Relaxed structures from a DFT study of Ni on Ga's site at the Ga core of the 90° Shockley partial in GaAs (F-43m)

They can include metastable forms and reference structures, such as a clean host or a free molecule. Learned potentials proposed many of the starting structures, and made any amorphous part.

The defect in the dipole's cell (As288Ga287Ni, charge +3), relaxed in r2SCAN:
576
Lattice="19.6274 -19.6999 0.0151 21.968 19.6999 -0.0305 0 0 16.0337" pbc="T T T"
Ga 17.997 -12.705 0.008
As 10.98 -10.264 0.015
As 17.965 -10.242 0.007
As 24.88 -10.235 0.002
Ga 20.284 -9.428 0.004
As 20.319 -6.969 0.005
As 27.202 -6.99 0.003
Ga 29.506 -6.2 0.019
Ga 15.684 -6.125 0.004
Ga 22.637 -6.149 0.002
As 15.798 -3.651 0.009
As 22.755 -3.69 0
As 29.563 -3.744 0.01
Ga 18.165 -2.857 0.007
Ga 25.077 -2.863 -0.007
As 3.428 -0.436 0.015
As 18.459 -0.411 0.02
Ga 20.805 0.423 0
Ga 8.067 0.464 -0.003
As 14.248 2.825 0.003
As 35.449 2.822 -0.002
As 21.124 2.868 -0.003
Ga 23.463 3.704 -0.008
Ga 37.759 3.709 -0.018
As 16.675 6.132 0.001
As 30.601 6.096 0.025
As 23.579 6.158 -0.005
Ga 32.939 6.946 -0.006
Ga 18.981 6.955 -0.007
Ga 25.912 6.969 -0.002
As 12.143 9.42 -0.012
As 19.013 9.411 0
As 25.95 9.431 -0.007
Ga 14.44 10.211 0.024
Ga 21.314 10.245 -0.011
Ga 28.277 10.249 0.003
As 21.278 12.704 -0.015
As 28.257 12.72 -0.016
Ga 16.696 13.464 -0.013
Ga 23.581 13.526 -0.021
Ga 18.856 16.797 -0.027
Ni 13.848 0.525 0.142
Ga 30.586 3.61 0.08
As 14.41 12.647 0.066
Ga 31.875 -3.018 0.212
As 32.434 -0.628 0.719
Ga 11.789 0.747 1.429
As 34.729 -0.621 1.735
As 12.187 -3.578 1.897
As 28.786 -0.48 1.943
Ga 24.307 0.425 1.93
As 11.001 3.013 1.898
Ga 6.5 3.763 1.938
As 16.988 -16.818 2.005
Ga 19.289 -15.981 2.008
As 19.17 -13.528 2.008
As 26.053 -13.504 1.993
Ga 14.469 -12.749 2.012
Ga 21.472 -12.708 2.005
As 14.463 -10.264 2.007
As 21.437 -10.254 2.005
As 28.312 -10.263 1.999
Ga 30.62 -9.505 2.003
Ga 9.812 -9.419 2.022
Ga 16.793 -9.428 2.011
Ga 23.739 -9.429 2.006
As 30.609 -7.081 2.008
As 16.831 -6.951 2.015
As 23.767 -6.979 2.004
As 9.819 -6.926 2.006
Ga 26.072 -6.173 2.002
Ga 12.155 -6.074 1.964
Ga 19.171 -6.148 2.009
As 5.014 -3.702 2.011
As 19.29 -3.686 2.014
As 26.163 -3.718 1.996
Ga 35.109 -3.04 2.004
Ga 7.34 -2.887 2.026
Ga 21.631 -2.86 1.999
Ga 28.468 -2.936 2.01
Ga 14.589 -2.8 1.97
As 6.965 -0.422 1.99
As 21.942 -0.412 1.983
As 14.857 -0.315 2.011
Ga 4.567 0.428 1.989
Ga 17.284 0.428 1.992
Ga 39.282 0.43 1.964
As 4.249 2.878 1.988
As 17.66 2.864 1.994
As 24.625 2.868 1.984
Ga 34.157 3.566 2.003
Ga 19.987 3.69 1.993
Ga 27.004 3.662 1.993
Ga 13.259 3.848 1.976
As 20.112 6.143 2
As 27.084 6.129 1.996
As 34.102 6.067 1.99
As 13.291 6.258 1.999
Ga 29.433 6.927 2.035
Ga 8.712 7.009 1.959
Ga 15.595 6.994 2.008
Ga 22.427 6.976 1.997
As 15.592 9.426 2.023
As 22.467 9.434 1.996
As 29.458 9.415 2.008
Ga 17.882 10.241 2.005
Ga 24.783 10.253 1.994
As 17.839 12.688 2.003
As 24.756 12.715 1.987
Ga 20.125 13.521 1.991
Ga 27.073 13.534 1.989
As 20.013 15.976 1.977
Ga 22.293 16.812 1.972
As 21.977 19.272 1.973
Ga 32.894 -6.302 2.113
As 31.709 2.766 2.133
As 32.857 -3.873 2.237
Ga 31.032 0.392 2.448
As 11.46 -0.331 3.751
As 38.085 -0.432 3.906
Ga 27.638 0.4 3.897
Ga 35.697 0.413 3.872
Ga 9.927 3.781 3.938
As 20.449 -16.822 4.009
Ga 22.733 -15.984 4.009
As 15.676 -13.543 4.01
As 22.62 -13.538 4.01
Ga 17.995 -12.714 4.009
Ga 24.905 -12.713 4.006
As 10.979 -10.276 4.021
As 17.967 -10.252 4.008
As 24.867 -10.271 4.008
Ga 27.161 -9.474 4.002
Ga 13.3 -9.404 4.005
Ga 20.286 -9.436 4.008
As 20.322 -6.979 4.006
As 27.159 -7.044 4.006
As 13.317 -6.91 3.988
Ga 29.468 -6.335 4.011
Ga 22.637 -6.153 4.004
Ga 8.656 -6.074 4.018
Ga 15.664 -6.096 4.007
As 29.459 -3.922 3.998
As 36.243 -3.77 4.027
As 22.753 -3.698 3.998
As 8.666 -3.563 4.011
As 15.743 -3.609 4.011
Ga 3.796 -2.895 4.008
Ga 25.069 -2.877 3.994
Ga 11.1 -2.792 3.957
Ga 18.131 -2.845 4.005
As 3.475 -0.432 3.996
As 18.398 -0.395 4.021
As 25.334 -0.426 3.965
Ga 1.14 0.424 3.986
Ga 20.793 0.424 3.988
Ga 7.582 0.637 4.036
As 28.144 2.821 4.019
As 14.257 2.892 3.993
As 21.124 2.867 3.992
As 35.42 2.854 3.99
As 7.617 3.024 3.995
Ga 16.576 3.687 4.011
Ga 23.469 3.695 3.986
Ga 37.757 3.698 3.971
As 16.68 6.142 4.017
As 9.851 6.213 3.966
As 23.585 6.155 3.995
Ga 32.939 6.93 4.003
Ga 12.145 7.016 4.007
Ga 18.985 6.961 4.006
Ga 25.919 6.972 3.996
As 12.132 9.441 4.01
As 19.016 9.413 4.006
As 25.962 9.441 3.995
Ga 14.445 10.193 4.037
Ga 21.315 10.247 4.002
Ga 28.293 10.269 4.005
As 21.278 12.704 3.995
As 28.291 12.754 3.992
Ga 16.694 13.479 4.015
Ga 23.579 13.524 3.99
As 23.466 15.982 3.979
Ga 18.858 16.815 3.974
Ga 13.906 0.434 4.128
Ga 30.568 3.602 4.128
As 30.594 6.087 4.068
As 14.426 12.621 4.076
Ga 31.668 -3.045 4.241
As 31.149 -0.642 4.768
As 28.844 -0.627 5.756
Ga 10.883 0.672 5.837
As 34.783 -0.483 5.921
Ga 39.259 0.421 5.918
As 16.967 -16.824 6.009
Ga 19.276 -15.991 6.012
As 19.16 -13.535 6.016
As 26.053 -13.495 6.022
Ga 14.507 -12.708 6.016
Ga 21.465 -12.717 6.017
As 21.429 -10.262 6.015
As 28.314 -10.254 6.006
As 14.483 -10.239 6.005
Ga 30.615 -9.479 6.033
Ga 9.814 -9.423 6.027
Ga 16.808 -9.417 6.007
Ga 23.73 -9.44 6.01
As 30.608 -7.053 6.038
As 23.753 -6.992 6.01
As 9.822 -6.929 6.024
As 16.843 -6.949 5.998
Ga 26.058 -6.201 6.01
Ga 12.165 -6.085 6.011
Ga 19.179 -6.146 6.004
As 26.123 -3.757 6.007
As 5.009 -3.709 6.009
As 19.299 -3.688 5.994
As 12.215 -3.588 6.009
Ga 28.424 -3.031 5.983
Ga 7.331 -2.893 5.998
Ga 21.638 -2.861 5.998
Ga 35.084 -2.946 6.013
As 21.937 -0.412 5.984
Ga 4.536 0.432 6.008
Ga 24.273 0.436 5.978
As 4.247 2.883 6.001
As 17.687 2.868 6.016
As 24.605 2.877 5.998
As 10.988 3.05 5.998
Ga 20.011 3.69 6.002
Ga 26.967 3.689 5.994
Ga 34.237 3.683 6.033
Ga 6.495 3.774 6.043
Ga 13.31 3.801 6.022
As 20.124 6.148 6.009
As 27.071 6.149 6.008
As 34.155 6.145 6.007
As 13.276 6.223 6.012
Ga 8.714 7.014 5.981
Ga 15.584 6.988 6.025
Ga 22.438 6.974 6.001
Ga 29.417 6.955 6.044
As 15.588 9.421 6.041
As 22.473 9.433 6.004
As 29.453 9.432 6.018
Ga 17.884 10.232 6.01
Ga 24.788 10.249 6.001
As 17.849 12.674 6.007
As 24.756 12.712 5.994
Ga 20.128 13.531 5.997
Ga 27.072 13.527 5.994
As 20.017 15.989 5.983
Ga 22.299 16.823 5.982
As 21.992 19.284 5.952
Ga 32.904 -6.29 6.091
Ga 14.621 -2.786 6.058
As 6.898 -0.428 6.067
Ga 17.285 0.429 6.062
As 31.909 2.818 6.146
As 32.871 -3.857 6.169
As 14.873 -0.329 6.223
Ga 32.553 0.438 6.454
As 10.208 -0.45 7.85
Ga 10.847 -2.873 7.95
As 25.482 -0.42 7.923
Ga 27.884 0.414 7.888
Ga 35.938 0.388 7.876
As 20.441 -16.822 8.015
Ga 22.725 -15.988 8.025
As 15.681 -13.533 8.024
As 22.625 -13.534 8.019
Ga 17.998 -12.703 8.023
Ga 24.903 -12.674 8.021
As 10.98 -10.266 8.035
As 17.964 -10.239 8.019
As 24.88 -10.233 8.015
Ga 13.31 -9.429 8.014
Ga 20.284 -9.428 8.018
Ga 27.181 -9.428 8.008
As 13.351 -6.953 7.993
As 20.317 -6.968 8.015
As 27.2 -6.985 8.016
Ga 8.597 -6.152 8.032
Ga 29.507 -6.201 8.036
Ga 15.697 -6.144 8.013
Ga 22.636 -6.147 8.013
As 36.237 -3.791 8.001
As 8.515 -3.687 8.034
As 15.824 -3.685 8.004
As 22.753 -3.687 8.007
As 29.562 -3.745 8.027
Ga 3.825 -2.876 8.026
Ga 18.184 -2.867 8.009
Ga 25.075 -2.862 8.004
As 18.516 -0.422 7.993
As 38.241 -0.435 7.958
Ga 1.144 0.423 8.005
Ga 20.842 0.425 7.986
As 35.451 2.823 8.015
As 7.644 2.923 8.018
As 21.138 2.871 8.008
As 28.177 2.851 7.976
As 14.385 3.016 8.043
Ga 23.472 3.706 8.005
Ga 37.762 3.709 7.999
Ga 9.876 3.832 8.027
Ga 16.668 3.768 8.03
As 30.599 6.094 8.042
As 9.849 6.247 7.991
As 16.724 6.199 8.028
As 23.583 6.16 8.011
Ga 32.937 6.944 8.012
Ga 12.15 7.013 8.02
Ga 19.019 7.001 8.016
Ga 25.913 6.968 8.014
As 12.141 9.433 8.014
As 19.034 9.445 8.018
As 25.949 9.43 8.011
Ga 14.441 10.219 8.047
Ga 28.274 10.243 8.023
Ga 21.331 10.268 8.008
As 21.291 12.723 8.003
As 28.248 12.711 8.008
Ga 16.698 13.469 8.005
Ga 23.593 13.541 8
As 23.488 16 7.987
Ga 18.86 16.8 7.991
As 3.514 -0.414 8.051
Ga 7.935 0.479 8.093
Ga 30.583 3.61 8.096
As 14.412 12.653 8.085
Ga 31.874 -3.018 8.229
Ga 13.894 0.641 8.324
As 32.431 -0.628 8.738
Ga 11.69 0.629 9.444
As 34.728 -0.619 9.751
As 12.259 -3.594 9.9
Ga 24.319 0.426 9.94
As 16.993 -16.816 10.022
Ga 19.294 -15.98 10.026
As 19.172 -13.526 10.024
As 26.047 -13.494 10.012
Ga 14.47 -12.75 10.029
Ga 21.474 -12.707 10.024
As 14.465 -10.266 10.025
As 21.437 -10.252 10.021
As 28.305 -10.235 10.014
Ga 30.619 -9.498 10.03
Ga 9.816 -9.41 10.043
Ga 16.796 -9.43 10.029
Ga 23.737 -9.426 10.022
As 30.609 -7.075 10.029
As 16.835 -6.957 10.034
As 23.763 -6.975 10.019
As 9.832 -6.916 10.031
Ga 19.174 -6.15 10.023
Ga 26.069 -6.168 10.016
Ga 12.181 -6.08 9.971
As 5.034 -3.678 10.037
As 19.3 -3.69 10.025
As 26.157 -3.713 10.011
Ga 35.11 -3.037 10.021
Ga 21.639 -2.857 10.013
Ga 28.464 -2.933 10.025
Ga 14.696 -2.814 9.996
As 28.776 -0.477 9.959
As 21.963 -0.409 9.986
Ga 17.518 0.42 10.035
Ga 39.301 0.433 9.975
As 4.239 2.874 10.011
As 10.987 2.947 9.969
As 17.732 2.875 10.026
As 24.631 2.871 10
Ga 34.156 3.567 10.02
Ga 20.034 3.706 10.02
Ga 27.006 3.665 10.01
Ga 6.478 3.772 10.001
Ga 13.228 3.845 10.008
As 27.087 6.133 10.013
As 34.102 6.067 10.007
As 20.137 6.158 10.019
As 13.285 6.256 10.035
Ga 8.695 7.045 9.984
Ga 15.592 6.999 10.032
Ga 22.445 6.989 10.017
As 15.592 9.431 10.044
As 22.479 9.446 10.014
As 29.463 9.42 10.027
Ga 17.884 10.248 10.023
Ga 24.793 10.266 10.014
As 17.843 12.694 10.021
As 24.767 12.729 10.007
Ga 20.129 13.528 10.009
Ga 27.084 13.556 10.014
As 20.019 15.982 9.994
Ga 22.3 16.819 9.99
As 22.005 19.28 9.981
Ga 32.895 -6.298 10.133
Ga 7.35 -2.809 10.071
As 15.232 -0.403 10.07
Ga 4.662 0.432 10.068
As 31.706 2.766 10.149
Ga 29.435 6.931 10.053
As 7.047 -0.346 10.196
As 32.857 -3.869 10.255
Ga 31.025 0.393 10.463
As 11.827 -0.387 11.704
Ga 11.185 -2.77 11.945
As 38.09 -0.43 11.913
Ga 27.632 0.401 11.918
Ga 35.7 0.414 11.885
As 20.447 -16.821 12.031
Ga 22.732 -15.987 12.036
As 15.677 -13.541 12.029
As 22.62 -13.538 12.03
Ga 17.997 -12.712 12.027
Ga 24.905 -12.707 12.028
As 10.983 -10.273 12.039
As 24.863 -10.265 12.026
As 17.967 -10.25 12.029
Ga 27.155 -9.461 12.022
Ga 13.304 -9.401 12.023
Ga 20.286 -9.433 12.026
As 20.32 -6.975 12.027
As 27.155 -7.033 12.023
As 13.327 -6.91 12.007
Ga 29.466 -6.328 12.03
Ga 15.676 -6.106 12.039
Ga 22.635 -6.15 12.024
Ga 8.674 -6.023 12.036
As 29.457 -3.916 12.015
As 36.244 -3.768 12.043
As 22.749 -3.694 12.02
As 8.705 -3.508 12.035
Ga 3.797 -2.88 12.029
Ga 25.066 -2.875 12.014
Ga 18.164 -2.849 12.029
As 3.488 -0.419 12.032
As 25.327 -0.422 11.99
Ga 1.155 0.426 12.008
Ga 20.879 0.424 12.029
As 28.143 2.823 12.038
As 14.305 2.87 11.98
As 21.153 2.873 12.023
As 35.422 2.855 12.006
As 7.582 2.993 12.006
Ga 16.596 3.693 12.02
Ga 23.487 3.703 12.011
Ga 37.759 3.7 11.988
Ga 9.842 3.844 11.959
As 16.693 6.145 12.029
As 23.597 6.163 12.016
As 9.847 6.262 11.97
Ga 32.94 6.932 12.021
Ga 12.145 7.021 12.034
Ga 18.993 6.967 12.02
Ga 25.928 6.982 12.015
As 12.138 9.446 12.036
As 19.02 9.418 12.021
As 25.972 9.452 12.014
Ga 21.318 10.252 12.018
Ga 28.302 10.287 12.022
As 21.281 12.708 12.012
As 28.31 12.775 12.01
Ga 16.696 13.482 12.032
Ga 23.582 13.53 12.008
As 23.469 15.987 11.996
Ga 18.86 16.817 11.99
As 15.779 -3.63 12.052
As 18.538 -0.409 12.071
Ga 14.127 0.39 12.079
Ga 30.568 3.603 12.145
As 30.595 6.089 12.085
Ga 14.447 10.199 12.056
As 14.429 12.626 12.095
Ga 31.667 -3.042 12.258
Ga 8.114 0.608 12.272
As 31.146 -0.64 12.784
Ga 10.363 0.634 13.324
As 28.842 -0.625 13.775
As 34.784 -0.482 13.934
Ga 39.25 0.42 13.93
As 10.939 2.953 13.915
As 16.965 -16.824 14.027
Ga 19.273 -15.99 14.03
As 19.16 -13.534 14.035
As 26.051 -13.494 14.042
Ga 14.508 -12.705 14.034
Ga 21.465 -12.715 14.033
As 21.428 -10.261 14.034
As 14.482 -10.234 14.027
As 28.31 -10.243 14.024
Ga 30.614 -9.474 14.05
Ga 9.818 -9.41 14.041
Ga 16.809 -9.416 14.033
Ga 23.729 -9.438 14.03
As 23.751 -6.99 14.03
As 9.834 -6.914 14.035
As 16.844 -6.949 14.033
Ga 26.056 -6.2 14.032
Ga 12.176 -6.063 14.025
Ga 19.18 -6.144 14.032
As 26.121 -3.755 14.028
As 5.015 -3.704 14.02
As 19.3 -3.687 14.033
As 12.243 -3.57 14.028
Ga 28.422 -3.029 14.002
Ga 21.639 -2.86 14.028
Ga 35.084 -2.945 14.029
Ga 7.322 -2.826 14.015
As 21.953 -0.413 14.046
Ga 24.283 0.436 14.019
As 4.247 2.882 14.027
As 17.691 2.861 14.028
As 24.611 2.879 14.025
Ga 13.238 3.695 13.988
Ga 20.009 3.693 14.023
Ga 26.972 3.692 14.016
Ga 34.238 3.684 14.049
Ga 6.501 3.771 14.022
As 20.125 6.147 14.024
As 34.156 6.146 14.023
As 13.271 6.151 14.021
As 27.076 6.153 14.027
Ga 8.707 7.028 13.988
Ga 15.563 6.96 14.032
Ga 22.438 6.975 14.019
As 22.473 9.433 14.02
As 29.458 9.439 14.033
Ga 17.876 10.217 14.026
Ga 24.789 10.251 14.017
As 17.844 12.663 14.024
As 24.759 12.713 14.01
Ga 20.122 13.524 14.014
Ga 27.075 13.536 14.006
As 20.011 15.983 13.999
Ga 22.292 16.819 13.996
As 21.975 19.28 13.958
As 30.607 -7.048 14.055
Ga 32.903 -6.287 14.107
Ga 14.642 -2.743 14.072
As 6.841 -0.4 14.105
Ga 4.535 0.428 14.066
Ga 17.34 0.417 14.053
Ga 29.42 6.961 14.061
As 15.581 9.4 14.056
As 32.871 -3.855 14.185
As 31.91 2.819 14.163
As 14.958 -0.27 14.251
Ga 32.554 0.438 14.468
As 10.444 -0.337 15.677
Ga 10.858 -2.781 15.943
Ga 27.889 0.414 15.912
Ga 35.936 0.387 15.892
Ga 9.883 3.817 15.925
As 20.438 -16.821 16.036
Ga 22.724 -15.984 16.031
As 15.68 -13.533 16.041
As 22.624 -13.532 16.037
Ga 24.904 -12.676 16.032
Ga 13.308 -9.418 16.034
Ga 27.183 -9.435 16.031
As 13.342 -6.936 16.019
Ga 8.609 -6.131 16.035
As 36.234 -3.795 16.017
As 8.537 -3.659 16.022
Ga 3.809 -2.891 16.029
As 25.49 -0.423 15.955
As 38.236 -0.438 15.973
Ga 1.089 0.419 16.025
As 7.658 2.904 16.006
As 28.181 2.851 15.996
Ga 16.545 3.673 16.015
As 9.854 6.235 15.985
Ga 12.155 6.995 16.009
As 23.472 15.985 16.002
